| Compound | System | Functional | Remark | Result |
|---|---|---|---|---|
| wurtzite AlN with Lu on 41.7% of the cation sites | stress-free, one quasi-random Al28Lu20N48 cell, single domain | PBEsol | not checked against measurements | elastic constant C11 251 GPa; elastic constant C12 132 GPa; elastic constant C13 127 GPa; elastic constant C33 180 GPa; elastic constant C44 80 GPa |
| hafnium-doped wurtzite AlN (6.25% of the cation sites) with 2.08% compensating cation vacancies | (0001) film at +3% biaxial strain, one quasi-random Al44Hf3N48 cell, single domain | LDA | not checked against measurements | elastic constant C11 317 GPa; elastic constant C12 108 GPa; elastic constant C13 113 GPa; elastic constant C33 208 GPa; elastic constant C44 119 GPa |
| wz-AlN with a cation-site B concentration of 16.7% | (0001) film at -2% biaxial strain, one quasi-random Al40B8N48 cell, single domain | r2SCAN | not checked against measurements; linear only in small strains | elastic constant C11 484 GPa; elastic constant C12 177 GPa; elastic constant C13 108 GPa; elastic constant C33 371 GPa; elastic constant C44 124 GPa |
| wurtzite AlN with O on 6.25% of the anion sites and compensating vacancies on 2.08% of the cation sites | (0001) film at +2% biaxial strain, Al47N45O3 cell, single domain | r2SCAN+rVV10 | not checked against measurements | elastic constant C11 356 GPa; elastic constant C12 108 GPa; elastic constant C13 104 GPa; elastic constant C33 307 GPa; elastic constant C44 124 GPa |
| wurtzite Ga0.75Sc0.25N with Y on 4.17% of the cation sites | stress-free, one quasi-random Ga34Sc12Y2N48 cell, single domain | r2SCAN | not checked against measurements | elastic constant C11 285 GPa; elastic constant C12 137 GPa; elastic constant C13 117 GPa; elastic constant C33 246 GPa; elastic constant C44 77 GPa |
| wurtzite ZnO with Mg on 41.7% of the cation sites | stress-free, one quasi-random Zn28Mg20O48 cell, single domain | PBEsol | not checked against measurements | elastic constant C11 196 GPa; elastic constant C12 113 GPa; elastic constant C13 101 GPa; elastic constant C33 182 GPa; elastic constant C44 42 GPa |
| polar Pca2₁ phase of ZrO<sub>2</sub> with 6.25 cat.% Ti | (001) film at -2% biaxial strain, one quasi-random Zr30Ti2O64 cell, single domain, axis 1 the long one and 3 along the polarization as counted from fluorite | PBEsol | not checked against measurements | elastic constant C11 424 GPa; elastic constant C22 376 GPa; elastic constant C33 389 GPa; elastic constant C23 142 GPa; elastic constant C13 131 GPa; elastic constant C12 187 GPa |
| wurtzite Al0.75Sc0.25N with Mg on 8.33% of the cation sites and Zr on 8.33% of the cation sites | stress-free, one quasi-random Al28Sc12Zr4Mg4N48 cell, single domain | r2SCAN | not checked against measurements | elastic constant C11 292 GPa; elastic constant C12 142 GPa; elastic constant C13 129 GPa; elastic constant C33 193 GPa; elastic constant C44 98 GPa |